r²SCAN run on TlSbF₄ (C2) finished: shear modulus (Hill average) = 7.26 GPa, Young's modulus (Hill average) = 19.30 GPa, longitudinal speed of sound in a polycrystal = 2.215 km/s
GGA-PBEsol run on Cs₂UO₂Cl₄ (C2/m), biaxially strained by +0.75% in the (001) plane finished: energy relative to the unstrained cell = 0.208 meV/atom, mean in-plane stress, positive in tension = 0.160 GPa